When the etch step (*N)Si(OH)3 + H2O(g) → *NH + Si(OH)4(g) (H2O breaking the last Si-N back bond, with a neighbouring group of the surface as the proton's relay; once the site has reacted with 2 H2O) on β-Si3N4(0001) with surface group densities of 6.0 nm⁻² for NH2 and 6.0 nm⁻² for NH (in-plane cell area of 1.50 nm²) is calculated with HSE06-D3(BJ)//r2SCAN+rVV10 with a CCSD(T) cluster correction (remark: not checked against measurements), the initial-state adsorption energy Ead (negative for binding) is -0.54 eV, the reaction energy ΔEr (free reactants → free products) is -0.03 eV, the relative energy of the adsorbed product state (separated reactants = 0) is -1.16 eV and the energy required to desorb the volatile reaction product is 1.13 eV.

We ran r2SCAN+rVV10 on a shorted capacitor of tetragonal (P4mm) PbTiO3 (001) on SrO-ended SrRuO3(001) and under Ag(001) (slab of 17 cation planes, TiO2-terminated, cubic perovskite SrRuO3 and fcc Ag strained to fit the film, sharp single-domain model, P directed toward the bottom interface) (remark: not checked against measurements; the top electrode is strained by up to 5.0%; sensitive to the k-mesh; carriers spilled into the film in r2SCAN+rVV10, so barriers and fields reflect a pinned band edge, not the interface) and found that its out-of-plane E-field in the film (negative if depolarizing) is -3.9 MV/cm.